Simulation summary

r2SCAN ΔSCF predicts that an O atom (neighbours Zn at 2.03 Å (which has 4 O), In at 2.10 Å (5 O), In at 2.11 Å (6 O), In at 2.17 Å (6 O); 3.94 Å from the defect) at an O vacancy holding one H (charge -1; as H on metal; the missing O was bonded to 1 In and 3 Zn; nearest metals Zn at 1.6 Å, Zn at 1.8 Å, In at 2.0 Å, Zn at 2.2 Å and Zn at 3.1 Å) in non-crystalline In–Ga–Zn oxide with [In]:[Ga]:[Zn] = 5:1:6 (remark: not checked against measurements; a learned potential made the glass; it may ionize in a larger cell; metals trap two of the electrons, and in HSE06 such forms are almost never as stable as charge +1; without the cell's charged background, about 0.2 eV higher per unit of positive charge) has an O 1s XPS binding energy shift vs. the mean over O atoms in the defect-free film of -0.12 eV.

ωB97X-D3(BJ) predicts that gaseous Rh(MeCp)(CO)2⁺ (doublet, cation of: dicarbonyl(methylcyclopentadienyl)rhodium) has a vibrational zero-point energy of 3.530 eV.

HSE06 gives oxygen vacancy in amorphous indium–gallium oxide (In:Ga atomic ratio 1:5) (realization no. 6 of the 180-atom cell, electron chemical potential at the CBM, atomic reference ½O2) (remark: a learned potential made the glass; not checked against measurements; corrected for the glass's own relaxation) an E_f + Em (lowest formation energy, long-range migration barrier), q = +2 of 4.70 eV.

r2SCAN on r2SCAN+rVV10 geometries predicts that substitutional B on the Al site at the 180° domain wall lying in the (10-10) plane of wurtzite AlN (zigzag-type IDB*, defect charge state 0, defect coverage of one per 93 Å² of wall, planar wall displacement) (remark: not checked against measurements) has an activation energy for the domain wall to step through the defect (easier direction) of 2.842 eV, a harder-direction activation barrier for a domain-wall step across the defect of 2.916 eV, a largest overall uphill energy for the domain wall to get past the defect, easier of the two directions of 3.274 eV, an overall migration barrier of the domain wall past the defect in the harder direction of 3.274 eV and a total barrier to moving the same area of domain wall with no defect present of 3.110 eV.

r2SCAN+rVV10 gives anatase TiO2 (101) (bulk I41/amd, free-standing slab, 4 cation layers) ((2×1) surface cell of 39 Å², 2 NH3 adsorbed per side) (remark: not checked against measurements) an effective coordination number (ECN) in cation layer 1 from the surface, top and bottom averaged of 5.5 and an effective coordination number (ECN) in cation layer 2 from the surface, top and bottom averaged of 5.9.

HISS gives O vacancy with 2 added H atoms near the amorphous Al2O3/amorphous InGaZnO4 interface (in the amorphous InGaZnO4, 1.6 Å away from interface 2) (remark: one site in one model; includes a wider rearrangement of the stack; a lower structure may be missing; the passivant doesn't stay bonded at the defect; a nearby site is lower; a lower state of another sort isn't counted; an unsure charge correction; not checked against measurements) an energy of reaction for passivation, atoms referenced to H2 molecules, Fermi energy at midgap of a-InGaZnO4 (negative = exothermic) of -2.90 eV.

vdW-DF2 gives HfCp2Me2 adsorbed on bare Ru(0001) (coverage 0.99 per nm², reacted: split into HfC11H13 (on Ru) and CH3 (on Ru), 1 Hf-C bond opened and 1 Hf-H bond formed) (remark: the same calculation in r2SCAN+rVV10 missed its lab check; other products may be lower) a reactive adsorption energy E_ads vs. gas-phase adsorbate (more negative = stronger binding) of -0.62 eV.

r2SCAN+rVV10 with PBEsol's Born charges and ε∞ predicts that rutile TiO2 with 1 Ge for Ti in 8 formula units ((001) film at -2% biaxial strain, space group C2/m, the ideal rutile cell's axes a ≤ b, single domain at 0 K and fixed strain) (remark: this method missed its lab check; undoped rutile TiO2 comes out much too soft) has a large-signal εr (E ⊥ film plane, ±1 MV/cm) of 128, a P(1 MV/cm) − P(0) along the film normal of 11.22 μC/cm2 and an out-of-plane energy storage density at 1 MV/cm of 5.53 J/cm³.